Simulation summary

* Ir, +3% (110) biaxial strain: MEAM (force field) E(ε) − E(0) 57.76 meV atom⁻¹, avg. in-plane stress (+ = tension) 20.66 GPa
* MgHg4S2Se3 [R3m], -2.25% biaxial strain in the (0001) plane, other dimensions held: SevenNet-0 (machine-learned potential) E(ε) − E(0) 9.348 meV atom⁻¹, avg. in-plane stress (+ = tension) -2.410 GPa
* Au2PdF5 [C2/m], under uniaxial strain of -1% in the [100] direction: r2SCAN+D3(BJ) E(ε) − E(0) 0.595 meV atom⁻¹, tension-positive uniaxial stress -1.151 GPa
* Mg2GeO4 [I-42d], +1.5% biaxial strain in the (001) plane: PET-MAD-S 1.6 (machine-learned potential) E(ε) − E(0) 2.283 meV atom⁻¹, avg. in-plane stress (+ = tension) 1.917 GPa